Within DFT-HSE06, Ba7CoV6O21Cl4 (#63) is found to have a computed Eg^dir of 3.94 eV.
K3HS2O8 (C2/c) was studied in DFT-r2SCAN, where its bulk elastic modulus equals 29 GPa.